Calculated properties

compound  case  functional  remark  log base 10 of the number of barrier crossings per second per open site from the gas at 25 °C and 1 Torr  log base 10 of the number of barrier crossings per second per open site from the gas at 250 °C and 1 Torr  log base 10 of the number of barrier crossings per second per open site from the gas at 600 °C and 1 Torr  log10 k (k in s⁻¹, reaction from the adsorbed state, 25 °C)  log10 k (k in s⁻¹, reaction from the adsorbed state, 250 °C)  log10 k (k in s⁻¹, reaction from the adsorbed state, 600 °C)
α-quartz SiO₂(101̄0) surface with 7.6 vicinal Si-OH groups per nm²  etch step (*O)3Si(OH) + HF(g) → (*O)2SiF(OH) + *OH (HF breaking the Si-O back bond, with a neighbouring group of the surface as the proton's relay), 1.31 nm² cell  transition-state theory on HSE06-D3(BJ)//r²SCAN+rVV10 with a ωB97M-V cluster correction  r2SCAN+rVV10 missed its lab check on barriers  -25.4  -13.8  -7.5  -25.2  -9.3  -0.8